First-principles data

| Formula | Space group | Method | Result |
|---|---|---|---|
| K2Pd3PaS6 | Fmmm | r2SCAN | normalized first moment of the occupied Pa 5f projected density of states about EF -2.20 eV; sulfur 3p occupation number per atom 4.6; normalized first moment of the occupied S 3p projected density of states about EF -3.77 eV |
| Y6InSe3S2 | C2/m | r2SCAN | normalized first moment of the occupied Se 4p projected density of states about EF -4.87 eV; sulfur 3p occupation number per atom 4.6; normalized first moment of the occupied S 3p projected density of states about EF -5.49 eV |
| MnSn2S4 | Cmmm | r2SCAN | normalized first moment of the occupied S 3p projected density of states about EF -3.29 eV |
| CaLa5Te8 | I-4 | r2SCAN+rVV10 | normalized first moment of the occupied Te 5p projected density of states about EF -3.80 eV |
| La6Ge2AsSe3 | C2/m | r2SCAN+rVV10 | normalized first moment of the occupied Se 4p projected density of states about EF -3.89 eV |
| La4CTe2S | P2/m | r2SCAN+rVV10 | normalized first moment of the occupied Te 5s projected density of states about EF -11.54 eV; tellurium 5p occupation number per atom 4.4; normalized first moment of the occupied Te 5p projected density of states about EF -3.23 eV; sulfur 3p occupation number per atom 4.5; normalized first moment of the occupied S 3p projected density of states about EF -4.47 eV |
| Ag2SbSeS2 | Cmc2_1 | r2SCAN+rVV10 | normalized first moment of the occupied Se 4p projected density of states about EF -3.03 eV; sulfur 3p occupation number per atom 4.8; normalized first moment of the occupied S 3p projected density of states about EF -3.30 eV |
| In3Te2Se | I4/mmm | r2SCAN+rVV10 | normalized first moment of the occupied Te 5p projected density of states about EF -3.52 eV; selenium 4p occupation number per atom 4.5; normalized first moment of the occupied Se 4p projected density of states about EF -3.45 eV |
| Sc4AuC2Sb | P-6m2 | r2SCAN | normalized first moment of the occupied Sb 5s projected density of states about EF -9.67 eV; antimony 5p occupation number per atom 3.6; normalized first moment of the occupied Sb 5p projected density of states about EF -3.16 eV |
| La2Pd3GaAs4 | P-4m2 | r2SCAN | normalized first moment of the occupied As 4p projected density of states about EF -3.97 eV |
| U2Mn2C3 | C2/m | r2SCAN | normalized first moment of the occupied C 2p projected density of states about EF -3.80 eV |
| MnSn2SbS5 | Cmc21 | r2SCAN+rVV10 | normalized first moment of the occupied Sb 5s projected density of states about EF -8.35 eV; antimony 5p occupation number per atom 2.3; sulfur 3p occupation number per atom 4.6; normalized first moment of the occupied S 3p projected density of states about EF -3.06 eV |
| KRhUS3 | Cmcm | r2SCAN | normalized first moment of the occupied U 5f projected density of states about EF -1.11 eV; sulfur 3p occupation number per atom 4.4; normalized first moment of the occupied S 3p projected density of states about EF -3.65 eV |
| Hf3NbC2As2 | P3m1 | r2SCAN | normalized first moment of the occupied As 4s projected density of states about EF -11.23 eV; arsenic 4p occupation number per atom 3.7; normalized first moment of the occupied As 4p projected density of states about EF -3.21 eV |
| Ge13Sb13Te32 | P1 | r2SCAN+rVV10 | normalized first moment of the occupied Sb 5p projected density of states about EF -4.15 eV; tellurium 5s occupation number per atom 1.8; normalized first moment of the occupied Te 5s projected density of states about EF -11.51 eV; tellurium 5p occupation number per atom 4.2; normalized first moment of the occupied Te 5p projected density of states about EF -3.04 eV |
| Ag3TeS4 | Pmn2_1 | r2SCAN+rVV10 | normalized first moment of the occupied S 3p projected density of states about EF -3.14 eV |
| LaCrFeP2 | I-4m2 | r2SCAN | normalized first moment of the occupied Fe 3d projected density of states about EF -2.54 eV; phosphorus 3p occupation number per atom 3.7; normalized first moment of the occupied P 3p projected density of states about EF -4.25 eV |
| Y4AuCSb | Cmcm | r2SCAN | normalized first moment of the occupied Sb 5s projected density of states about EF -9.80 eV; antimony 5p occupation number per atom 3.9; normalized first moment of the occupied Sb 5p projected density of states about EF -2.97 eV |
| K3PuZr2Te6 | C2/m | r2SCAN+rVV10 | normalized first moment of the occupied Zr 4d projected density of states about EF -2.95 eV; tellurium 5s occupation number per atom 1.7; normalized first moment of the occupied Te 5s projected density of states about EF -11.64 eV; tellurium 5p occupation number per atom 4.7; normalized first moment of the occupied Te 5p projected density of states about EF -3.26 eV |
| La5Bi4As | I4/mmm | r2SCAN+rVV10 | normalized first moment of the occupied Bi 6p projected density of states about EF -1.65 eV; arsenic 4s occupation number per atom 1.6; normalized first moment of the occupied As 4s projected density of states about EF -9.80 eV; arsenic 4p occupation number per atom 3.9; normalized first moment of the occupied As 4p projected density of states about EF -1.82 eV |
| Ti4SnTe8 | R-3m | r2SCAN+rVV10 | normalized first moment of the occupied Te 5s projected density of states about EF -11.49 eV; tellurium 5p occupation number per atom 4.4; normalized first moment of the occupied Te 5p projected density of states about EF -3.03 eV |
| La2Ni3RuP4 | P-4m2 | r2SCAN | normalized first moment of the occupied Ru 4d projected density of states about EF -2.82 eV; phosphorus 3p occupation number per atom 3.6; normalized first moment of the occupied P 3p projected density of states about EF -4.49 eV |
| Tl2MnI2Br4 | C2/m | r2SCAN+U+rVV10 | normalized first moment of the occupied I 5p projected density of states about EF -1.59 eV; bromine 4p occupation number per atom 5.4; normalized first moment of the occupied Br 4p projected density of states about EF -2.34 eV |
| Cs2YbInI6 | Fm-3m | r2SCAN+rVV10 | normalized first moment of the occupied In 5s projected density of states about EF -3.75 eV; indium 5p occupation number per atom 1.3; iodine 5p occupation number per atom 5.4; normalized first moment of the occupied I 5p projected density of states about EF -2.57 eV |